{"compound": "the first intermediate in the aqueous oxidation of the Si-Si bond of SiH3-SiH3 (a cluster model of silicon) by HO2⁻", "system": "no further explicit waters, etchant at 1 mol/L, multistep oxidation; at this point: with the bond whole", "method": "B3LYP-D4/C-PCM", "Si–Si distance to the leaving group [Å]": 2.371}
{"compound": "third transition state in the aqueous cleavage of the Si-Si bond of SiH2(SiH3)-SiH3 (a cluster model of silicon) by F⁻", "system": "4 further explicit waters, etchant at 1 mol/L, associative path; at this point: 2 H transfers", "method": "B3LYP-D4/C-PCM", "Si–Si distance to the leaving group [Å]": 4.307, "magnitude of the imaginary wavenumber [cm^-1]": 1227}